Simulation summary

PET-OMat-S (machine-learned potential) gives the Ni-Cu-Sn compound NiCu$_{2}$Sn$_{4}$ [R-3m] a volume of 20 Å³/atom.
rev-vdW-DF2 predicts that the (010) surface plane of tungsten arsenide (WAs$_{2}$) [Cmc2$_{1}$] (5.9 Å slab) (remark: doubtful: it includes the strain energy of another functional's geometry) has a surface energy of 1.1 J/m2.
rev-vdW-DF2 predicts that Sc substituting for Y (next to 2 Cu, 3 S and 1 Se) in Y$_{4}$CuSeS$_{2}$ [P2/m] (on 1 of 16 sublattice sites) (remark: doubtful: it includes the strain energy of another functional's geometry) has a substitution energy of 0.4 eV.
hybrid DFT (HSE06) gives the Rh-Ga compound Rh$_{3}$Ga [Pmmn] (remark: doubtful: it includes the strain energy of another functional's geometry) a formation energy of -0.4 eV/atom.
optB88-vdW gives La2Pd4As3P [P-4m2] a density of states within about 0.4 eV of the Fermi level of 0.355 states/eV per atom.
DFT (r2SCAN) gives the (010) surface plane of PtPdTeSe$_{3}$ [Pc] (6.0 Å slab) (remark: doubtful: it includes the strain energy of another functional's geometry) a surface energy of 0.6 J/m2.
PET-OMat-S (machine-learned potential) predicts that ZrNiAl-type LaPdSn has a formation energy of -0.9 eV/atom.
DFT (r2SCAN) gives a Va_Mn^0 center in YMn4Al8 [I4/mmm] (26-atom cell) a density of states within about 0.4 eV of the Fermi level of 0.639 states/eV per atom.
hybrid DFT (HSE06) gives a (10-10)-oriented film of silver thallium vanadium chloride (AgTl$_{2}$VCl$_{6}$) (thickness ≈ 12 Å, indices referred to the ordered cell, F substituted for the outermost Cl) (remark: doubtful) an electron affinity of 3.5 eV.
DFT-LDA gives the (001) surface plane of wolframite-type FeWO$_{4}$ (9.8 Å slab) a net magnetic moment of 0.7 μB/atom.
In the lab, SrBi2O4 (C2/m) shows a density of 7.392 g/cm³ (from XRD lattice parameters). HSE06+D3 predicts that SrBi2O4 [R-3m] has a lattice constant a of 3.956 Å, a lattice constant c of 30.24 Å, a density of 6.922 g/cm³, a mean distance to the nearest neighbour of 2.160 Å and a mean spacing of the layers of 10.08 Å.
DFT (PBEsol) gives the (10-10) surface plane of V-Fe compound V$_{2}$Fe [P-3m1] (14.0 Å slab) a surface energy of 3.3 J/m2.
r2SCAN+SOC gives the (110) surface plane of Ba-Mg compound Ba$_{3}$Mg$_{2}$ [P4/mmm] (9.1 Å slab) a density of states within about 0.2 eV of the Fermi level of 1.274 states/eV per atom.
DFT (PBEsol) gives Cd substituting for In (site 1 of 2) in InBP$_{2}$ [P3m1] (on 1 of 8 sublattice sites) a density of states within about 0.4 eV of the Fermi level of 0.181 states/eV per atom.
DFT (PBEsol) gives Co2Ru4Ge2Si [Amm2] a net magnetic moment of 0.5 μB/atom.
DFT (r2SCAN) predicts that a neutral C vacancy (next to 6 Ta) in Ta3TiC2Sn2 [P3m1] (32-atom cell) has a mean outward shift of the defect site's first shell of neighbours of -0.072 Å and a largest shift of a host atom of 0.078 Å.
DFT (r2SCAN) predicts that the Sr-Sc-Pt-Zn compound SrScPt$_{2}$Zn [I-4m2] has a volume of 21 Å³/atom.
rev-vdW-DF2 gives a (001)-oriented film of Yb-Pd-Zn compound YbPdZn (approx. thickness 8 Å, Ce instead of the outermost Yb) a work function of 3.0 eV.
GAM predicts that a (010)-oriented film of Sc-Zr-Zn compound ScZrZn$_{3}$ (thickness ≈ 13 Å, indices referred to the ordered cell, Lu substituted for the outermost Sc) has a work function of 2.7 eV.
rev-vdW-DF2 predicts that a neutral vacant Pt site (site 1 of 3) in Mg-Hf-Pt compound Mg$_{2}$Hf$_{2}$Pt$_{3}$ [R3m] (28-atom supercell, elemental reference states) (remark: doubtful: it includes the strain energy of another functional's geometry) has a formation energy of 3.9 eV.
vdW-DF-C09 gives a neutral vacant Zr site (site 1 of 2) in zirconium titanium nitride (Zr$_{3}$TiN$_{4}$) [I4/mmm] (32-atom supercell, elemental reference states) (remark: doubtful: it includes the strain energy of another functional's geometry) a formation energy of 4.2 eV.
SG4 predicts that Pd substituting for Cu (site 1 of 4) in Ni-Cu-Al compound NiCu$_{4}$Al$_{2}$ [R3m] (doped with 6.25% palladium) has a density of states within about 0.4 eV of the Fermi level of 0.430 states/eV per atom.
DFT (PBEsol) predicts that the Ba-Ca-Zn compound BaCaZn [P4/nmm] has a density of states within about 0.2 eV of the Fermi level of 0.912 states/eV per atom, a shear modulus (Hill average) of 13.32 GPa, a Young's modulus (Hill average) of 32.62 GPa, an elastic constant C11 of 37.79 GPa, an elastic constant C12 of 11.33 GPa and an elastic constant C13 of 12.08 GPa.
DFT (PBEsol) predicts that the Fe-Al compound Fe$_{2}$Al [P-3m1] has a lowest optical phonon at the zone centre (negative if imaginary) of 196.3 cm⁻¹.